At the r²SCAN level, a neutral Cr vacancy in La2CoCrO6 in R-3 (40-atom cell, from the pure elements) (remark: doubtful: it includes the strain energy of another functional's geometry) shows a formation energy E_f of 3.68 eV.
At the optPBE-vdW level, a V(Zn)^{×} center (next to 1 Se and 3 Te) in HgZn3SeTe3 in #38 (32-atom cell, from the pure elements) (remark: doubtful: it includes the strain energy of another functional's geometry) shows a formation energy E_f of 1.42 eV.